Computed values

| Compound | Symmetry | Case | Method | Remark | Result |
|---|---|---|---|---|---|
| Rh | No. 225 | unsupported (110) film with a thickness of 1.75 nm, made, 13 atomic layers | r2SCAN | magnetic here, unlike the bulk, perhaps spuriously | relaxed interlayer spacing d_1,2 (layers numbered from the top) 1.192 Å; relaxed interlayer spacing d_2,3 (layers numbered from the top) 1.403 Å; relaxed interlayer spacing d_3,4 (layers numbered from the top) 1.346 Å |
| non-crystalline In–Ga–Zn oxide with [In]:[Ga]:[Zn] = 3:1:2 | - | Zn atom (bonded to 5 O at 1.95 to 2.23 Å), defect-free, quenched sample 7 | LAK on r2SCAN geometries | such values missed their lab check; a learned potential made the glass | zinc-67 quadrupolar coupling C_Q 26.2 MHz |